DFT results

crystal	space group	system	method	remark	result
Fe3Ni5 intermetallic	R-3m	external pressure of 2.5 GPa	PET-OMat-S (machine-learned potential)	-	cell volume per atom 10.9 Å³/atom
Nb3Al2Mo4	P-3m1	-1.5% uniaxial strain along [1-100]	HSE06 hybrid DFT	doubtful: the k-mesh, or the interpolation on it, may be too coarse	density of states within about 0.2 eV of the Fermi energy 0.425 states/eV per atom
Ta2Se	P4/nmm	-	HSE06+D3(BJ)	-	density of states within about 0.2 eV of the Fermi energy 0.356 states/eV per atom
C6H6N2O2Te	P-1	external pressure of 1.5 GPa	r²SCAN+D3(BJ)	doubtful	average electron effective mass 2.36 m_e